Computed values

amorphous SiO2 with 4.1 OH per nm², gain peak (mostly the antisymmetric deformation of CH3 bonded to Si) in the infrared difference spectrum (after less before, reacting groups only, field normal to the surface, 20 cm-1 line width) of the step O-H* + SiMe3Cl → O-SiMe2Cl* + CH4, 1.5 nm² cell; r2SCAN+rVV10 (remark: such values missed their lab check in r2SCAN+rVV10; one small patch, and a learned potential made the glass; the product may have lower forms); ν̃_harm: 1439 cm⁻¹